{"formula": "titanium disilicide (TiSi₂)", "sg": "Fddd", "case": "H bound to the Ti vacancy, H coordination: 2 Si + 1 Ti", "xc": "r2SCAN", "remark": "rough, from a coarse k-mesh", "relaxation volume [Å³]": -1.4}